According to DFT (r2SCAN), the (101) face of Ca2MgS3 in Pnma, no. 62 has a surface energy of 0.5 J/m². According to DFT (r2SCAN), MnTiNbN2 in P4/nmm, no. 129 has a net moment of 0.0 μB per atom. At the DFT (r2SCAN) level, Sc3Rh3SiP2 in P-62m shows a density of 6.47 g/cm³, an energy above competing phases of -69 meV/atom, a cohesive energy of 5.82 eV/atom and a states at Fermi level of 0.54 per eV per atom. At the DFT (r2SCAN) level, Ba3ScInSb4 in Pmn21 shows an energy of formation of -1.1 eV per atom.